Simulation summary

Compound; System; Functional; Remark; log10 of the forward rate constant from the adsorbed state (s⁻¹) at 250 °C
a-SiO2 (4.1 OH/nm²); "reaction O-H* + Hf(MeCp)2Me(OMe) → O-Hf(MeCp)2(OMe)* + CH4 (Hf(MeCp)2Me(OMe) = methoxo(methyl)bis(methylcyclopentadienyl)hafnium) at a full inhibitor layer of butylphosphonic acid (bound by BuPO3H2 + OH* → PC4H10O3* + H2O; 3.4 per nm²), 1.45 nm² cell, gas at 10 Pa"; transition-state theory on optB88-vdW//r2SCAN+rVV10; "not checked against measurements; from a constrained structure, not a true saddle; one patch of a glass that a learned potential made; the slab has a lower form; with estimated vibrations"; -32.6